DFT results

formula, space group, case, functional, remark, result
cobalt metal (Co), P63/mmc, under isotropic tensile stress, RPBE, past the first instability in PBEsol, hydrostatic tensile stress (at 20% mean linear strain) 26.8 GPa
niobium(III) nitride (NbN), Fm-3m, under isotropic tensile stress, DFT-PBEsol, "in r2SCAN the structure is unstable, or nearly so, even before it's strained", hydrostatic tensile stress (at 12% mean linear strain) 52.9 GPa; hydrostatic tensile stress (at 14% mean linear strain) 54.1 GPa; hydrostatic tensile stress (at 16% mean linear strain) 54.3 GPa; hydrostatic tensile stress (at 18% mean linear strain) 53.8 GPa; hydrostatic tensile stress (at 20% mean linear strain) 52.7 GPa
tungsten monocarbide (WC), P-6m2, "WC-type structure, under hydrostatic tension", DFT-PBEsol, past the first instability in r2SCAN, hydrostatic tensile stress (at 12% mean linear strain) 65.5 GPa; hydrostatic tensile stress (at 14% mean linear strain) 67.0 GPa; hydrostatic tensile stress (at 16% mean linear strain) 67.2 GPa; hydrostatic tensile stress (at 18% mean linear strain) 66.4 GPa; hydrostatic tensile stress (at 20% mean linear strain) 64.8 GPa
carborundum (SiC), F-43m, under isotropic tensile stress, RPBE, -, hydrostatic tensile stress (at 12% mean linear strain) 34.3 GPa; hydrostatic tensile stress (at 14% mean linear strain) 35.2 GPa; hydrostatic tensile stress (at 16% mean linear strain) 35.3 GPa; hydrostatic tensile stress (at 18% mean linear strain) 34.8 GPa; hydrostatic tensile stress (at 20% mean linear strain) 33.9 GPa